{"formula": "orthorhombic Li2Y3CuGe3", "sg": "Amm2", "xc": "DFT-r2SCAN", "G-modulus [GPa]": 55.8, "Young's modulus [GPa]": 133}
{"formula": "hexagonal ScCo3B2", "sg": "P6/mmm", "xc": "DFT-PBE", "G-modulus [GPa]": 131, "Young's modulus [GPa]": 330}